## Hf<sub>13</sub>Lu<sub>3</sub>AsTe<sub>31</sub> (0001) surface in P3m1
the study of adsorption in HSE06+D4 (starting from r²SCAN's structures) results
E<sub>ads</sub> of COOH (HSE06+D4): -1.09 eV

## Sn<sub>4</sub>AuNi<sub>8</sub>Te<sub>8</sub> (0001) surface in P6<sub>3</sub>/mmc
the study of adsorption in HSE06+D4 (starting from r²SCAN's structures) results
E<sub>ads</sub> of COOH (HSE06+D4): -0.65 eV
E<sub>ads</sub> of HCOO (HSE06+D4): -0.52 eV
ΔE<sub>ad</sub>(COOH) − ΔE<sub>ad</sub>(HCOO) from D4-corrected HSE06: -0.13 eV

## AlGaNi<sub>2</sub> (1 1 0) surface in Fm-3m
the study of adsorption in HSE06+D4 (starting from r²SCAN's structures) results
E<sub>ads</sub> of COOH (HSE06+D4): -1.60 eV
E<sub>ads</sub> of HCOO (HSE06+D4): -1.94 eV
ΔE<sub>ad</sub>(COOH) − ΔE<sub>ad</sub>(HCOO) from D4-corrected HSE06: 0.34 eV

## Bi<sub>3</sub>Au<sub>5</sub>ReSb<sub>9</sub> (10-11) surface in P-3
the study of adsorption in HSE06+D4 (starting from r²SCAN's structures) results
E<sub>ads</sub> of COOH (HSE06+D4): -1.05 eV
E<sub>ads</sub> of HCOO (HSE06+D4): -1.06 eV
ΔE<sub>ad</sub>(COOH) − ΔE<sub>ad</sub>(HCOO) from D4-corrected HSE06: 0.02 eV